Crystal, Space group, Functional, Density of states within about 0.2 eV of the Fermi energy [states/eV per atom], G_H [GPa], Hill-averaged Young's modulus [GPa], Elastic stiffness coefficient c11 [GPa], Elastic stiffness coefficient c12 [GPa], Elastic stiffness coefficient c13 [GPa]
YRu2In2C, "P4/mmm, #123", PBEsol, 0.545, 81.71, 207.5, 315.9, 112.6, 87.96